Computed values

Within DFT-r2SCAN, Re(Ge) (site 2 of 2) in hexagonal iron germanide (1 in 18) (remark: doubtful: it includes the strain energy of another functional's geometry) is found to have a substitution energy of 1.73 eV.

The (100) face of CaCu2Al2 (P4/nmm, #129) (8.3 Å film) was studied in DFT-r2SCAN, where its surface energy equals 1.15 J/m2.

Pt(Rh) in V7Rh (Im-3m, #229) (1 in 4) was studied in TM, where its density of states within about 0.4 eV of the Fermi level equals 1.225 states/eV per atom.

Within DFT-r2SCAN, Bi(Mg) in bridgmanite (magnesium metasilicate) (Pnma, #62) (1 in 8) is found to have a substitution energy of 10.10 eV.